Computed values

r2SCAN meta-GGA run on LuP2O2N3 in P2_1/c finished: G-modulus = 62 GPa, E = 161 GPa
r²SCAN+rVV10 run on SrBiMgSbO6 in R3 finished: G-modulus = 72 GPa, E = 180 GPa
r2SCAN meta-GGA run on CuTaS3 in Pnma finished: G-modulus = 28 GPa, E = 71 GPa
r²SCAN+rVV10 run on Na2TaNbO4 in Pmma finished: G-modulus = 119 GPa, E = 290 GPa
r2SCAN meta-GGA run on Ca7Al4Ge6 in C2/m finished: G-modulus = 37 GPa, E = 90 GPa
r²SCAN+rVV10 run on AgMg2GaTe4 in I-42m finished: G-modulus = 14 GPa, E = 39 GPa
r2SCAN meta-GGA run on AgSbO3 (silver metaantimonate) in C2/m finished: G-modulus = 24 GPa, E = 67 GPa
r²SCAN+rVV10 run on NaLiMgSiTe4 in Pc finished: G-modulus = 8 GPa, E = 22 GPa
r2SCAN meta-GGA run on Os4GeSi3 in R-3m finished: G-modulus = 126 GPa, E = 333 GPa
r2SCAN meta-GGA run on 9R-carborundum in R3m finished: G-modulus = 202 GPa, E = 467 GPa; vs lab value: SiC (phase not stated): shear modulus 190 GPa (typical value); SiC (α, P63mc): Young's modulus 410 GPa (ceramic)
r2SCAN meta-GGA run on ScTa2N2 in R-3m finished: G-modulus = 137 GPa, E = 352 GPa
r²SCAN+rVV10 run on HgBeTe2 in I-42d finished: G-modulus = 25 GPa, E = 64 GPa
r²SCAN+U run on Ca3VO4 in I4/mmm finished: G-modulus = 87 GPa, E = 214 GPa
r2SCAN meta-GGA run on Hf3Nb4N8 in P6_3/mmc finished: G-modulus = 196 GPa, E = 475 GPa
r2SCAN meta-GGA run on Mg3Sc2GeS4 in C2/m finished: G-modulus = 54 GPa, E = 133 GPa
r²SCAN+U run on YFe2O5 in Cmc2_1 finished: G-modulus = 44 GPa, E = 113 GPa
r2SCAN meta-GGA run on YAl2C2 in P6_3/mmc finished: G-modulus = 103 GPa, E = 248 GPa
r2SCAN meta-GGA run on CoSi4 in I4/mmm finished: G-modulus = 100 GPa, E = 247 GPa
r²SCAN+rVV10 run on Cu3PSeS3 in Pmn2_1 finished: G-modulus = 37 GPa, E = 97 GPa
r2SCAN meta-GGA run on ordered Ba0.875Ca0.125O in Fm-3m finished: G-modulus = 38 GPa, E = 99 GPa
r2SCAN meta-GGA run on MgVPt6 in Fm-3m finished: G-modulus = 104 GPa, E = 271 GPa
r²SCAN+rVV10 run on BiMg3I3 in I4_132 finished: G-modulus = 15 GPa, E = 39 GPa
r²SCAN+rVV10 run on NaCaMgCo2Ge2 in P4/nmm finished: G-modulus = 26 GPa, E = 60 GPa
r2SCAN meta-GGA run on Ru3IrB4 in P-6m2 finished: G-modulus = 173 GPa, E = 442 GPa